Simulation summary

Calculations on SrPt3Ag2 [P6/mmm, No. 191] with DFT-PBEsol (remark: without LO-TO splitting) yield an ω_max(Γ) of 221 cm^-1.

With PET-OMat-S (machine-learned potential), we obtain for Au2In2PdSb [R3m] (remark: without LO-TO splitting) an ω_max(Γ) of 152 cm^-1.

With r²SCAN+D3(BJ), we obtain for Pt3S2Se2Te2 [P3m1, No. 156] (remark: without LO-TO splitting) an ω_max(Γ) of 295 cm^-1.

With DFT (r2SCAN), we obtain for lithium hexafluorostannate (Li2SnF6) [P-31m, No. 162] (remark: without LO-TO splitting) an ω_max(Γ) of 572 cm^-1.